## tetragonal ZnGa2GeP4 in I-42m
HSE results
calculated band gap: 2.09 eV

## SrPbTi2S6 in P21/m
r²SCAN results
volume: 21.5 Å³ per atom

## orthorhombic RaHfSe3 in Pnma, temperature: 300
r²SCAN+rVV10 results
lattice thermal conductivity in its best direction at 300 K by the Boltzmann equation in r2SCAN: 1.78 W/(m K)
mean lattice thermal conductivity with one isotope of each element at 300 K by the Boltzmann equation in r2SCAN: 0.93 W/(m K)
share of the heat-carrying phonons' scattering that is by four-phonon collisions at 300 K by the Boltzmann equation in r2SCAN: 11.7 %
free path beyond which half of the heat is carried at 300 K by the Boltzmann equation in r2SCAN: 4.4 nm
lattice thermal conductivity along a at 300 K by the Boltzmann equation in r2SCAN: 1.78 W/(m K)
lattice thermal conductivity along b at 300 K by the Boltzmann equation in r2SCAN: 0.53 W/(m K)

## triclinic NaCa3Gd4Ti3Ta4NbO28 in P1
Meep, on r²SCAN with the gap of HSE06 results
wire-grid extinction ratio at 193 nm: 40.6 dB
wire-grid transmittance at 193 nm: 26 %

## monoclinic Ge4S5 in C2/m
r²SCAN+rVV10 results
shear modulus: 24 GPa
Young's modulus: 63 GPa

## monoclinic YCBr in C2/m
isotropic Eliashberg theory in r²SCAN results
superconducting temperature by isotropic Eliashberg theory: 6.1 K
expt.: superconducting temperature 5 K

## monoclinic Mg3VO4 in P2/c
Boltzmann equation in r²SCAN+U results
remark: without scattering by spins
ratio of the best direction's lattice thermal conductivity to the worst's at 300 K by the Boltzmann equation in r2SCAN+U: 1.34
lattice thermal conductivity in its worst direction at 300 K by the Boltzmann equation in r2SCAN+U: 19.62 W/(m K)
mean lattice thermal conductivity in r2SCAN+U at 300 K: 23.22 W/(m K)

## orthorhombic Sb2Te3 in Pnma, temperature: 600, bands: hse06, carriers: electrons, doping: 19
strained cells' stresses (r²SCAN+rVV10) results
longitudinal modulus, as AMSET was given it: 36 GPa

## cubic ZrN, compare: structure
RPBE against the same structure relaxed again results
energy in RPBE above the lower structure in its try's report: 5 meV per atom

## Ta2V4O9 in P-3c1, temperature: 300
Boltzmann equation in the hybrid HSE06 results
mean width of the phonons, as a share of their frequency, at 300 K by the Boltzmann equation in HSE06: 1.58 %
share of the lattice thermal conductivity that is tunnelling between modes at 300 K by the Boltzmann equation in HSE06: 3.33 %

## LuYAl6 in P4/mmm
r²SCAN results
net magnetic moment: 0.00 μB per atom

## Sb2Se2S in R-3m
r²SCAN+rVV10 results
density: 5.50 g/cm³
energy above competing phases: 24 meV/atom
cohesive energy: 3.09 eV/atom

## tetragonal Zr13Re2 in I4/m
r²SCAN results
formation energy: -0.05 eV per atom

## triclinic Sb(BO3)(TeO3) in P-1
a fit to the RPA's screening (on r²SCAN's bands) results
inverse range of the screening: 1.36 Å⁻¹

## trigonal Si2Se3 in P-31m
HSE06 with spin-orbit coupling results
excess of the least direct gap over the band gap by HSE06 with spin-orbit coupling: 0.25 eV
narrowing of HSE06's band gap by spin-orbit coupling: 0.06 eV

## SrOs2Be2 in I4/mmm
SCAN results
net magnetic moment: 0.00 μB per atom